Simulation summary

DFT (r2SCAN) predicts that SnGaCo (C2/m) has a shear modulus of 57.5 GPa, a Young's modulus of 145 GPa, a Poisson ratio of 0.26, a density of 8.43 g/cm³, a hydrostatic bulk modulus of 97.9 GPa and a universal anisotropy index of 0.82. r²SCAN+rVV10 gives FrAs$_{4}$O$_{6}$Cl (P6/mmm) a nearest neighbours (As–O) of 1.80 Å, a nearest neighbours (Fr–O) of 3.33 Å and a nearest neighbours (As–Cl) of 3.53 Å. DFT (r2SCAN) predicts that AuPtFe$_{2}$ (P4/mmm) has a permittivity at 633 nm (ε1) of -9.4 and a permittivity at 633 nm (ε2) of 22. DFT (r2SCAN) predicts that La2YMg5 (I4/mmm) has a bulk modulus of 37 GPa. DFT (r2SCAN) gives YNi2Sb (P63/mmc) an electrons per atom (filled shells, Sb 5p) of 3.7 and a band centre from the Fermi level (filled shells, Sb 5p) of -4.06 eV. DFT (r2SCAN) gives Ag$_{2}$NbHfGe$_{4}$ (P4mm) a field gradient Vzz (Hf) of 6.42 ×10²¹ V/m², a field gradient's asymmetry (Hf) of 0.00, a quadrupole coupling size (Hf) of 523 MHz, a highest NQR line (Hf) of 112 MHz, a field gradient Vzz (Nb) of -2.14 ×10²¹ V/m² and a field gradient's asymmetry (Nb) of 0.00. r²SCAN shifted to the HSE06 gap gives ordered Rb$_{0.5}$K$_{0.5}$InO (Cm) a theoretical onset above band gap of 0.76 eV, an onset of direct absorption at 10 per μm of 2.39 eV, a direct absorption at 589 nm of 1.3 per μm and an efficiency of an ideal solar cell 0.5 μm thick by direct absorption of 12.5 %. DFT (r2SCAN) gives Zn$_{5}$CuCo$_{2}$Sc$_{2}$ (P4/mbm) an electrons per atom (filled shells, Sc 3d) of 2.2, a band centre from the Fermi level (filled shells, Sc 3d) of -1.95 eV, an electrons per atom (filled shells, Co 3d) of 8.1, a band centre from the Fermi level (filled shells, Co 3d) of -1.79 eV, an electrons per atom (filled shells, Cu 3d) of 9.8 and a band centre from the Fermi level (filled shells, Cu 3d) of -3.04 eV. r²SCAN+U shifted to the HSE06 gap gives CrAsO$_{4}$ (I4$_{1}$md) a theoretical onset above band gap of 1.05 eV, an onset of direct absorption at 10 per μm of 4.79 eV, a direct absorption at 589 nm of 0.00 per μm and an efficiency of an ideal solar cell 0.5 μm thick by direct absorption of 3.0 %. r²SCAN+rVV10 gives ZrH$_{2}$I$_{2}$Br$_{2}$ (C2/m) a hole mass (at 2° from the normal to the bc plane) of 2.5 m_e, a hole mass (along b) of 3.2 m_e and a hole mass (at 2° from c) of 5.3 m_e. DFT (r2SCAN) predicts that La11Pd4Al9 (Cmmm) has an electrons per atom (filled shells, La 5d) of 2.2, a band centre from the Fermi level (filled shells, La 5d) of -1.99 eV, an electrons per atom (filled shells, La 4f) of 0.2, a band centre from the Fermi level (filled shells, La 4f) of -1.39 eV, an electrons per atom (filled shells, Pd 4d) of 9.2 and a band centre from the Fermi level (filled shells, Pd 4d) of -3.56 eV. DFT (r2SCAN) gives ZrNd$_{2}$Se$_{5}$ (Pnma) a bulk modulus of 72 GPa.